First-principles data

According to rev-vdW-DF2, the band of the Si-O stretch of O bonded to La and Si (the lower in wavenumber of 2 such; one mode per cell) at the reacting site after the step La-O-H* + Hf(NMe2)4 → La-O-Hf(NMe2)3* + HNMe2 (earlier: LaCp3 binds at O-H and loses Cp as CpH, then H2O replaces the grafted group's Cp with OH, releasing CpH (twice)) on α-cristobalite SiO₂(101) surface with 4.9 single silanol groups per nm² (computational cell 1.6 nm² in area) (remark: such values missed their lab check in r2SCAN+rVV10; other bonds also changed, which the equation doesn't show; the product may have lower forms) has a harmonic normal-mode frequency of 962 1/cm.